Task: estimate the DFT (r2SCAN) result for monoclinic As2CuO7Sr in P2_1/c, #14.
Answer: second-order elastic constant C11 96.9 GPa, second-order elastic constant C12 47.5 GPa, second-order elastic constant C13 45.5 GPa, second-order elastic constant C22 122 GPa, second-order elastic constant C23 38.5 GPa and second-order elastic constant C33 104 GPa

Task: estimate the DFT (r2SCAN) result for monoclinic ordered NbW2.5Mo2.5 in C2/m, #12.
Answer: second-order elastic constant C46 -0.2 GPa

Task: estimate the r2SCAN+rVV10 result for triclinic C11H14Ag2I3NS2 in P-1, #2.
Answer: second-order elastic constant C11 21.0 GPa, second-order elastic constant C12 9.9 GPa, second-order elastic constant C13 9.1 GPa, second-order elastic constant C22 17.8 GPa, second-order elastic constant C23 9.8 GPa and second-order elastic constant C33 24.1 GPa

Q: What does DFT (r2SCAN) give for cubic thorium dodecaboride in Fm-3m, #225?
A: The second-order elastic constant C11 is 483 GPa, the second-order elastic constant C12 is 110 GPa and the second-order elastic constant C44 is 245 GPa.

Q: What does DFT (r2SCAN) give for hexagonal Al9CaNi2 in P6/mmm, #191?
A: The second-order elastic constant C11 is 165 GPa, the second-order elastic constant C12 is 72.3 GPa, the second-order elastic constant C13 is 41.5 GPa, the second-order elastic constant C33 is 165 GPa and the second-order elastic constant C44 is 55.7 GPa.

Task: estimate the r2SCAN+rVV10 result for Ba3OTe2 in Pnma.
Answer: second-order elastic constant C44 18.7 GPa, second-order elastic constant C55 17.9 GPa and second-order elastic constant C66 24.6 GPa

Task: estimate the DFT (r2SCAN) result for orthorhombic GaScSn in Cmcm, #63.
Answer: second-order elastic constant C11 131 GPa, second-order elastic constant C12 38.4 GPa, second-order elastic constant C13 64.9 GPa, second-order elastic constant C22 123 GPa, second-order elastic constant C23 28.8 GPa and second-order elastic constant C33 145 GPa

Q: What does DFT (r2SCAN) give for monoclinic CMn2Si2Zr2 in C2/m, #12?
A: The second-order elastic constant C11 is 298 GPa, the second-order elastic constant C12 is 106 GPa, the second-order elastic constant C13 is 51.8 GPa, the second-order elastic constant C22 is 281 GPa, the second-order elastic constant C23 is 133 GPa and the second-order elastic constant C33 is 282 GPa.

Q: What does DFT (r2SCAN) give for monoclinic Cu2SSe3SiZn in Cm, #8?
A: The second-order elastic constant C11 is 124 GPa, the second-order elastic constant C12 is 38.3 GPa, the second-order elastic constant C13 is 61.6 GPa, the second-order elastic constant C22 is 131 GPa, the second-order elastic constant C23 is 61.5 GPa and the second-order elastic constant C33 is 103 GPa.

Q: What does r2SCAN+rVV10 give for monoclinic PdS4Sb2 in P2_1/c, #14?
A: The second-order elastic constant C44 is 30.4 GPa, the second-order elastic constant C55 is 14.8 GPa, the second-order elastic constant C66 is 11.2 GPa, the second-order elastic constant C15 is -2.0 GPa, the second-order elastic constant C25 is 10.0 GPa and the second-order elastic constant C35 is -14.5 GPa.

Task: estimate the DFT (r2SCAN) result for monoclinic chromium diantimonide in C2/c, #15.
Answer: second-order elastic constant C11 114 GPa, second-order elastic constant C12 40.1 GPa, second-order elastic constant C13 39.8 GPa, second-order elastic constant C22 99.8 GPa, second-order elastic constant C23 34.3 GPa and second-order elastic constant C33 45.1 GPa

Task: estimate the DFT (r2SCAN) result for TaCuAl2 in P4/mmm.
Answer: second-order elastic constant C11 269 GPa, second-order elastic constant C12 102 GPa, second-order elastic constant C13 96.4 GPa, second-order elastic constant C33 270 GPa, second-order elastic constant C44 104 GPa and second-order elastic constant C66 117 GPa

Task: estimate the DFT (r2SCAN) result for orthorhombic CuRh2Y2 in Immm, #71.
Answer: second-order elastic constant C11 167 GPa, second-order elastic constant C12 114 GPa, second-order elastic constant C13 78.3 GPa, second-order elastic constant C22 173 GPa, second-order elastic constant C23 72.2 GPa and second-order elastic constant C33 183 GPa

Q: What does DFT (r2SCAN) give for orthorhombic BaCa2Rh in Cmcm, #63?
A: The second-order elastic constant C11 is 51.1 GPa, the second-order elastic constant C12 is 15.7 GPa, the second-order elastic constant C13 is 21.5 GPa, the second-order elastic constant C22 is 24.8 GPa, the second-order elastic constant C23 is 11.3 GPa and the second-order elastic constant C33 is 34.6 GPa.

Q: What does DFT (r2SCAN) give for tetragonal MnScZr2 in I4/mmm, #139?
A: The second-order elastic constant C11 is 85.4 GPa, the second-order elastic constant C12 is 73.2 GPa, the second-order elastic constant C13 is 59.6 GPa, the second-order elastic constant C33 is 107 GPa, the second-order elastic constant C44 is 52.8 GPa and the second-order elastic constant C66 is 44.1 GPa.

Q: What does DFT (r2SCAN) give for trigonal C2Se2Ti3Zr in P3m1, #156?
A: The second-order elastic constant C11 is 311 GPa, the second-order elastic constant C12 is 84.5 GPa, the second-order elastic constant C13 is 95.2 GPa, the second-order elastic constant C33 is 330 GPa, the second-order elastic constant C44 is 136 GPa and the second-order elastic constant C14 is -5.2 GPa.

Q: What does DFT (r2SCAN) give for Rb2KIrH6 in Fm-3m?
A: The second-order elastic constant C11 is 50.5 GPa, the second-order elastic constant C12 is 15.8 GPa and the second-order elastic constant C44 is 17.0 GPa.

Q: What does DFT (r2SCAN) give for monoclinic Na2O7Sb4 in C2/c, #15?
A: The second-order elastic constant C46 is -3.3 GPa.

Q: What does r2SCAN+rVV10 give for monoclinic GeRb2S3 in C2/m, #12?
A: The second-order elastic constant C11 is 35.3 GPa, the second-order elastic constant C12 is 5.2 GPa, the second-order elastic constant C13 is 15.3 GPa, the second-order elastic constant C22 is 45.9 GPa, the second-order elastic constant C23 is 8.8 GPa and the second-order elastic constant C33 is 44.6 GPa.

Task: estimate the DFT (r2SCAN) result for HT-GePtTi.
Answer: second-order elastic constant C44 72.9 GPa, second-order elastic constant C55 88.8 GPa and second-order elastic constant C66 93.9 GPa

Task: estimate the DFT (r2SCAN) result for tetragonal strontium sulfate in I4_1/a, #88.
Answer: second-order elastic constant C11 147 GPa, second-order elastic constant C12 57.8 GPa, second-order elastic constant C13 53.6 GPa, second-order elastic constant C33 116 GPa, second-order elastic constant C44 32.5 GPa and second-order elastic constant C66 28.2 GPa

Task: estimate the DFT (r2SCAN) result for Sr5InGa5 in P-6m2.
Answer: second-order elastic constant C11 61.2 GPa, second-order elastic constant C12 19.3 GPa, second-order elastic constant C13 24.9 GPa, second-order elastic constant C33 69.5 GPa and second-order elastic constant C44 20.1 GPa

Q: What does r2SCAN+rVV10 give for La3Bi2Te in Immm?
A: The second-order elastic constant C11 is 95.2 GPa, the second-order elastic constant C12 is 13.7 GPa, the second-order elastic constant C13 is 58.4 GPa, the second-order elastic constant C22 is 141 GPa, the second-order elastic constant C23 is 13.5 GPa and the second-order elastic constant C33 is 93.9 GPa.

Task: estimate the DFT (r2SCAN) result for rhombohedral Ca2GePd6 in R-3m, #166.
Answer: second-order elastic constant C11 161 GPa, second-order elastic constant C12 78.6 GPa, second-order elastic constant C13 103 GPa, second-order elastic constant C33 151 GPa, second-order elastic constant C44 35.5 GPa and second-order elastic constant C14 -1.0 GPa

Q: What does r2SCAN+U give for monoclinic MoO6Sr2Ta in P2_1/c, #14?
A: The second-order elastic constant C46 is 4.3 GPa.

Task: estimate the DFT (r2SCAN) result for orthorhombic Au3Ho in Pmmn, #59.
Answer: second-order elastic constant C11 176 GPa, second-order elastic constant C12 88.4 GPa, second-order elastic constant C13 92.8 GPa, second-order elastic constant C22 134 GPa, second-order elastic constant C23 107 GPa and second-order elastic constant C33 195 GPa

Q: What does DFT (r2SCAN) give for cubic PtRhSi in F-43m, #216?
A: The second-order elastic constant C11 is 439 GPa, the second-order elastic constant C12 is 130 GPa and the second-order elastic constant C44 is 56.2 GPa.

Q: What does DFT (r2SCAN) give for SrRh2(P2O7)2 in P-1?
A: The second-order elastic constant C24 is 17.7 GPa, the second-order elastic constant C25 is 17.7 GPa, the second-order elastic constant C26 is -16.5 GPa, the second-order elastic constant C34 is -7.8 GPa, the second-order elastic constant C35 is -4.1 GPa and the second-order elastic constant C36 is -17.5 GPa.

Q: What does DFT (r2SCAN) give for La6CoGe2S14 in P3?
A: The second-order elastic constant C15 is 1.4 GPa.

Task: estimate the DFT (r2SCAN) result for monoclinic Al2Ti5 in C2/m, #12.
Answer: second-order elastic constant C46 -1.1 GPa

Task: estimate the DFT (r2SCAN) result for rhombohedral Co8Hf2TaZr in R3m, #160.
Answer: second-order elastic constant C11 308 GPa, second-order elastic constant C12 138 GPa, second-order elastic constant C13 125 GPa, second-order elastic constant C33 328 GPa, second-order elastic constant C44 80.5 GPa and second-order elastic constant C14 -13.4 GPa

Q: What does r2SCAN+rVV10 give for triclinic C8H12ClCu in P-1, #2?
A: The second-order elastic constant C24 is 3.4 GPa, the second-order elastic constant C25 is -0.1 GPa, the second-order elastic constant C26 is -1.3 GPa, the second-order elastic constant C34 is -0.4 GPa, the second-order elastic constant C35 is 2.0 GPa and the second-order elastic constant C36 is -2.0 GPa.